DFT results

When SnSiO4 (I-4m2) is calculated with DFT-r2SCAN, the formation energy from the elements is -2.14 eV/atom.